Simulation summary

## gas-phase reaction MoCp(allyl)(CO)2 + H2 → Mo(allyl)H(CO)2 + CpH
ωB97M(2)//PBE0-D3(BJ) results
remark: not checked against measurements
ΔH_rxn at 298 K: 315.9 kJ/mol

## gas-phase reaction H2O2 → H2 + O2
ωB97M(2)//PBE0-D3(BJ) results
remark: not checked against measurements
ΔrH(298 K): 124.5 kJ/mol

## gas-phase formation of Pt(CH₂CHCH₂)Cl and SiH₂ClCH₂CHCH₂ from Pt(CH₂CHCH₂)₂ and SiH₂Cl₂ via ligand exchange
CCSD(T)//ωB97X-D3(BJ) results
remark: not checked against measurements
ΔrH(298 K): 67.6 kJ/mol

## gas-phase reaction Al(C2H5)2(EtCp) → Al(EtCp) + CH3CH2CH2CH3
RPBE//PBE0-D3(BJ) results
remark: not checked against measurements
ΔrH(298 K): -23.1 kJ/mol

## gas-phase reaction LaH3 + H2O → LaH2(OH) + H2
PBE0-D3(BJ) results
remark: not checked against measurements
ΔH_rxn at 298 K: -178.3 kJ/mol
reaction entropy at 298 K and 1 bar: -9 J/(mol K)

## gas-phase reaction ZrCp2Me2 + NH3 → ZrCpMe2(NH2) + CpH
r²SCAN-D4//PBE0-D3(BJ) results
remark: not checked against measurements
ΔH_rxn at 298 K: 104.5 kJ/mol

## the gas-phase reaction CoCp(CO) + cyclo[NHSiH2NHSiH2] → CoH(cyclo[NSiH2NHSiH2])Cp(CO), second reactant: a molecular model of a silazane ring of two Si; surface modeled: silicon nitride
ωB97M-V//ωB97X-D3(BJ) results
remark: not checked against measurements; a structure keeps a stray imaginary mode
ΔrH(298 K): 42.0 kJ/mol
ΔG of reaction at 100 °C and 1 bar: 111.8 kJ/mol
ΔG of reaction at 200 °C and 1 bar: 131.4 kJ/mol
ΔG of reaction at 300 °C and 1 bar: 151.0 kJ/mol
ΔG of reaction at 400 °C and 1 bar: 170.6 kJ/mol

## the gas-phase ligand exchange PtCl2(CO)2 + SiH2Cl2 → PtHCl(CO)2 + SiHCl3
PW6B95-D3(BJ)//ωB97X-D3(BJ) results
remark: not checked against measurements
ΔrH(298 K): -68.6 kJ/mol

## gas-phase reaction MoF6 + Si(NH2)3 → MoF5 + SiF(NH2)3, second reactant: a molecular model of a K centre, which is a threefold Si with an unpaired electron; surface modeled: silicon nitride
r²SCAN-D4//ωB97X-D3(BJ) results
remark: not checked against measurements; the pair has a much lower bound form, so the molecule may stay on the site instead
ΔrH(298 K): -256.8 kJ/mol

## gas-phase reaction SiH2Cl2 + HF → SiH2FCl + HCl
ωB97M-V//PBE0-D3(BJ) results
ΔH_rxn at 298 K: -44.1 kJ/mol
ΔrG (298 K, 1 bar): -46 kJ/mol
ΔrG (500 K, 1 bar): -47 kJ/mol
ΔrG (700 K, 1 bar): -48 kJ/mol

## gas-phase reaction CH3Cl → CH3 + Cl
optB88-vdW//PBE0-D3(BJ) results
ΔrH(298 K): 346.6 kJ/mol

## the gas-phase protolysis SiHCl3 + HI → SiCl3I + H2
CCSD(T)//ωB97X-D3(BJ) results
ΔrH(298 K): -54.2 kJ/mol

## gas-phase reaction BiH3 + NH3 → BiH2(NH2) + H2
PBE0-D3(BJ) results
remark: not checked against measurements
ΔH_rxn at 298 K: 49.3 kJ/mol
reaction entropy at 298 K and 1 bar: -8 J/(mol K)

## the gas-phase reaction Al(iPr-amd)Cl2 → Al(CH3)Cl2 + CH3CH(CH3)NC(CH3)NCHCH3, iPr-amd: N,N'-diisopropylacetamidinate
ωB97M-V//PBE0-D3(BJ) in PySCF results
remark: not checked against measurements
ΔrH(298 K): 287.5 kJ/mol

## bimolecular gas-phase insertion step SiF₂ + NbI₅ → Nb(SiF₂I)I₄
ωB97M-V//ωB97X-D3(BJ) results
remark: this method missed its lab check on transition metals' reaction enthalpies
ΔrH(298 K): -134.4 kJ/mol
ΔG of reaction at 100 °C and 1 bar: -67.0 kJ/mol
ΔG of reaction at 200 °C and 1 bar: -48.5 kJ/mol
ΔG of reaction at 300 °C and 1 bar: -30.1 kJ/mol
ΔG of reaction at 400 °C and 1 bar: -11.7 kJ/mol

## gas-phase reaction ZrEt(NMe2)3 → ZrH(NMe2)3 + C2H4
CCSD(T)//PBE0-D3(BJ) results
remark: not checked against measurements
ΔH_rxn at 298 K: 110.4 kJ/mol

## gas-phase reaction TaCp(CO)4 → TaCp(CO)3 + CO
CCSD(T)//PBE0-D3(BJ) results
remark: not checked against measurements; a ground state's spin is unsure
ΔrH(298 K): 201.6 kJ/mol

## gas-phase reaction AsH2(NHtBu) → AsH2(NH2) + Me2C=CH2
PBE0-D3(BJ) results
remark: not checked against measurements
ΔH_rxn at 298 K: 73.8 kJ/mol
reaction entropy at 298 K and 1 bar: 181 J/(mol K)

## gas-phase reaction ZnH(SMe) → Zn + MeSH
ωB97M(2)//PBE0-D3(BJ) results
remark: not checked against measurements
ΔH_rxn at 298 K: 61.6 kJ/mol

## gas-phase formation of Hf(CH₃O)₃(SiH₃) and CH₃OH from Hf(CH₃O)₄ and SiH₄ by silylation
CCSD(T)//ωB97X-D3(BJ) results
remark: not checked against measurements
ΔrH(298 K): 159.4 kJ/mol

## gas-phase formation of TiH(CH₃)Cl₂ and SiH₃SiH₂Cl from Ti(CH₃)Cl₃ and Si₂H₆ via ligand exchange
r²SCAN-D4//ωB97X-D3(BJ) results
remark: not checked against measurements
ΔrH(298 K): 117.0 kJ/mol

## gas-phase reaction Al(CH3)2F → Al(CH3)2 + F
r²SCAN-D4//PBE0-D3(BJ) results
remark: not checked against measurements
ΔrH(298 K): 657.4 kJ/mol

## gas-phase reaction Al(N(CH3)2)2Cl → AlH(N(CH3)2)Cl + CH3NCH2
CCSD(T)//PBE0-D3(BJ) results
remark: not checked against measurements
ΔrH(298 K): 163.9 kJ/mol

## bimolecular gas-phase abstraction step H + WCl₆ → WCl₅ + HCl
PBE0-D3(BJ)//ωB97X-D3(BJ) results
remark: the same calculation in ωB97M-V missed its lab check on transition metals' reaction enthalpies; strong spin-orbit coupling is left out
ΔrH(298 K): -203.6 kJ/mol

## gas-phase reaction Al(CH3CH(CH2)CH3)2Cl → AlCl + CH3CH(CH3)CH2CH2CH(CH3)CH3
rev-vdW-DF2//PBE0-D3(BJ) results
remark: not checked against measurements
ΔrH(298 K): 77.2 kJ/mol

## gas-phase reaction W(NEt2)6 → W(NHEt)(NEt2)5 + C2H4
PBE0-D3(BJ) results
remark: not checked against measurements
ΔH_rxn at 298 K: 55.4 kJ/mol
reaction entropy at 298 K and 1 bar: 190 J/(mol K)

## gas-phase reaction WCl5 + Si(NH2)4 → W(NH2)Cl4 + SiCl(NH2)3, second reactant: a molecular model of an amino group; surface modeled: silicon nitride
PW6B95-D3(BJ)//ωB97X-D3(BJ) results
remark: not checked against measurements; strong spin-orbit coupling is left out
ΔrH(298 K): -62.8 kJ/mol

## gas-phase reaction CH3CH(CH3)NCHCHO → CH3CHNCHCHO + CH3
RPBE//PBE0-D3(BJ) results
ΔrH(298 K): 237.0 kJ/mol

## the gas-phase silylation SiF4 + SiH4 → SiH3SiF3 + HF
PW6B95-D3(BJ)//ωB97X-D3(BJ) results
remark: not checked against measurements
ΔrH(298 K): 151.3 kJ/mol

## Ni(PF₃)₃ + HCl → NiHCl(PF₃)₃ (gas phase, oxidative addition)
PW6B95-D3(BJ)//ωB97X-D3(BJ) results
remark: the same calculation in ωB97M-V missed its lab check on transition metals' reaction enthalpies; the path may end in a higher isomer of the product
ΔrH(298 K): -25.6 kJ/mol

## the gas-phase protolysis Nb((CH3)3CN)(N(CH3)2)3 + HCOOH → Nb((CH3)3CN)(N(CH3)2)2(HCOO) + HN(CH3)2
ωB97M-V//ωB97X-D3(BJ) results
remark: this method missed its lab check on transition metals' reaction enthalpies
ΔrH(298 K): -88.2 kJ/mol
ΔG of reaction at 100 °C and 1 bar: -88.2 kJ/mol
ΔG of reaction at 200 °C and 1 bar: -88.4 kJ/mol
ΔG of reaction at 300 °C and 1 bar: -88.6 kJ/mol
ΔG of reaction at 400 °C and 1 bar: -88.8 kJ/mol

## gas-phase formation of TaF₄I and SiH₂FI from TaF₅ and SiH₂I₂ via ligand exchange
PBE0-D3(BJ)//ωB97X-D3(BJ) results
remark: not checked against measurements
ΔrH(298 K): -1.4 kJ/mol